Compound	Theory	Remark	Result
AgZn/AlP(001) interface	r2SCAN	-	areal energy density of the interface 0.83 J/m2
crystalline WC/amorphous HfSiO4, with 4.5 O/nm² at the interface	r2SCAN	a learned potential made the glass; this method failed its lab check	effective gate work function φm,eff 5.885 eV
InGaAs (In content 68.75%)/Al0.125Ga0.875As0.4375Sb0.5625 (substrate: InP(001))	HSE06 + SOC	-	ΔEc (Al0.125Ga0.875As0.4375Sb0.5625 relative to In0.6875Ga0.3125As) 0.717 eV; ΔEv (In0.6875Ga0.3125As relative to Al0.125Ga0.875As0.4375Sb0.5625) -0.334 eV; calculated energy gap of In0.6875Ga0.3125As 0.477 eV; calculated energy gap of Al0.125Ga0.875As0.4375Sb0.5625 0.861 eV
TiSi(110)/Ag2BaSnSe4(001) junction	r2SCAN+rVV10	-	shortest nearest-neighbor distance across the interface 2.41 angstrom; interface dipole barrier -0.80 eV
film of LiBr(100) on La2TiO5(100)	r2SCAN+rVV10 with HSE06 band edges	-	ΔEv (LiBr relative to La2TiO5) 0.02 eV; ΔEc (LiBr relative to La2TiO5) 1.06 eV
Cmcm ScSi(001) on R-3m NaHF2(01-12)	r2SCAN+rVV10 with HSE06 band edges	this method failed a lab check: a barrier's change between two metals on one substrate	Schottky barrier height for electrons 1.18 eV; Schottky barrier height for holes 8.23 eV
Mo(110) deposited on CaF2(110)	r2SCAN+rVV10 with HSE06 band edges	-	Schottky barrier height for electrons 3.45 eV
film of BaCu2Se2(001) on Ag2BaGeS4(110)	r2SCAN+rVV10 with HSE06 band edges	-	ΔEv (BaCu2Se2 relative to Ag2BaGeS4) -0.20 eV; ΔEc (BaCu2Se2 relative to Ag2BaGeS4) -0.13 eV